[LDA + Landauer transport] Co replacing Al at the Σ = 11 (113)[1-10] symmetrical tilt grain boundary in Cu3Au-type Al3Sc, GB solute coverage = 1.81 atoms nm⁻² (remark: the same calculation in r2SCAN missed its lab check on pure metals' clean boundaries; the solute hardly binds there; the solute's site lies off the boundary plane; what a magnetic solute adds depends strongly on the functional; the functionals differ on the solute's moment; may not be converged; its magnetic state is unsure): additional specific resistance due to the solute = 0.16 fΩ m², ASR (area-specific resistance) = 1.87 fΩ m², mean electron reflection probability = 51.8 %, Landauer conductance divided by cross-sectional area = 0.2767 ×10¹⁵ S/m²
[ωB97X-D3(BJ)] intermediate of the gas-phase ligand exchange Pt(MeCp)(CH3)3 + Al(C2H5)3 → Pt(C2H5)(MeCp)(CH3)2 + Al(C2H5)2(CH3), spin singlet, original and newly formed bonds coexisting: Pt–C distance (bond broken in the reaction) = 2.27 Å, Pt-C Mayer bond order (bond broken by the reaction) = 0.48, Al–C distance (bond broken in the reaction) = 2.19 Å, Al-C Mayer bond order (bond broken by the reaction) = 0.48, r(Pt–C) for the bond made in the reaction = 2.22 Å, Pt–C Mayer BO (bond made in the reaction) = 0.49
[a collision-limit estimate on ωB97M(2)//PBE0-D3(BJ)] the gas-phase reaction SnH3Ph → SnH3 + Ph (remark: not checked against measurements): log10 of the upper-bound first-order rate constant (s⁻¹) in the high-pressure limit at 200 °C = -18.3, log10 of the upper-bound first-order rate constant (s⁻¹) in the high-pressure limit at 300 °C = -12.0, log10 of the upper-bound first-order rate constant (s⁻¹) in the high-pressure limit at 400 °C = -7.5
[HSE06] C vacancy with added 2 H near the interface of nitrided SiO2 on the polar faces of 4H-SiC, 3.8 Å inside 4H-SiC at interface 1 with nitrided SiO2 (Si face, (0001)) (remark: one site in one model): total spin magnetization in charge state 0 = 0.00 Bohr magnetons